Crystal; Space group; System; Method; Remark; Result; measured
BeCd2Te3; P3m1, No. 156; (0001) biaxial strain, ε = -2.4%; r²SCAN; -; "softest optical mode frequency at q = 0 (negative if unstable) 19.60 cm⁻¹; average electronic part of the relative permittivity 7.454; directionally averaged long-wavelength refractive index 2.730"; -
Mn2CoZn; P4mm, No. 99; -; PBEsol+SOC; -; "average DOS within approximately ±0.2 eV of the Fermi level 1.098 states/eV per atom; highest spin magnetic moment among all atomic sites 3.272 Bohr magnetons; maximum on-site orbital magnetic moment (absolute value) 0.040 Bohr magnetons"; -
Sr2Nb2O7; C2/m; -; r²SCAN; -; E_form -3.1 eV/atom; -
CsCaP; P-62m, No. 189; -; PET-MAD-S 1.6+D3(BJ) (machine-learned potential); without LO-TO splitting; top zone-centre optical mode 274 cm⁻¹; -
In4GaP4Sb; R3m; -; r²SCAN; -; "lattice constant a 4.200 Å; unit-cell parameter c 51.80 Å; calculated density 4.876 g/cm3; mean nearest-neighbor separation 2.529 Å"; -
Mg6PtGa2; P-62m, No. 189; -; PET-OMat-S (machine-learned potential); -; volume 20 Å3/atom; -
FeSi; Pm-3m, No. 221; (001) biaxial strain, ε = +2%; HSE; -; "average DOS within approximately ±0.2 eV of the Fermi level 0.047 states/eV per atom; energy difference ΔE with respect to the unstrained lattice 15.72 meV per atom; average in-plane stress (tensile positive) 12.14 GPa"; -
HfSeTe; P3m1, No. 156; P = 1.5 GPa; r²SCAN+rVV10; -; average DOS within approximately ±0.2 eV of the Fermi level 0.117 states/eV per atom; -
BaZrO3; Imma, No. 74; constrained to the SrZrO3 lattice; HSE; -; theoretical minimum direct band gap 4.983 eV; unstrained BaZrO3 (cubic perovskite, Pm-3m): smallest direct gap = 5.3 eV (Gamma-Gamma)
MgTiIrGa; F-43m, No. 216; -; PBEsol+DMFT; -; "largest long-lived d-shell local moment in the paramagnetic state 0.045 Bohr magnetons; largest instantaneous d-shell moment m_inst 1.628 Bohr magnetons"; -
Ru5Ni; P4/mmm; -; GGA-PBEsol; -; "elastic constant C33 438.0 GPa; elastic constant C44 230.9 GPa; ν (Hill average) 0.265; longitudinal sound speed in the polycrystalline material 6.753 km/s; transverse acoustic velocity vT in polycrystalline form 3.821 km/s; elastic Debye temperature θD 539.0 K"; -
Li2Ni4AsP3; Amm2, No. 38; -; r²SCAN; -; "average DOS within approximately ±0.4 eV of the Fermi level 0.510 states/eV per atom; G_Hill 37.59 GPa; E_VRH 102.1 GPa; maximum zone-centre phonon frequency ω_max of the modelled cell 457.7 cm⁻¹; ΔH_mix relative to LiNi2P2 (I4/mmm) and LiNi2As2 (I4/mmm) 8.775 meV per atom; ν (Hill average) 0.358"; -
Mg4ClF7; Pm, No. 6; -; HSE; -; volume 15 Å3/atom; -
WMo2Mn; F-43m, No. 216; -; GGA-PBEsol; -; "average DOS within approximately ±0.2 eV of the Fermi level 0.961 states/eV per atom; Fermi-surface average of vF 3.214 10⁵ m/s; G_Hill 123.2 GPa; E_VRH 323.7 GPa; elastic constant C11 470.1 GPa; elastic constant C12 199.8 GPa"; -
Li8Po3Te; Pm-3m, No. 221; -; GGA-PBEsol; -; E_form -0.9 eV/atom; -
Zr2Al; P6_3/mmc, No. 194; constrained to the Ti2Al lattice; GGA-PBEsol; -; softest optical mode frequency at q = 0 (negative if unstable) 112.1 cm⁻¹; -